Simulation summary

## monoclinic ordered PtS0.5Se1.5 (space group Pm, #6), two-dimensional crystal, 2-layer-thick film
LDA results
remark: doubtful
ionization energy: 5.50 eV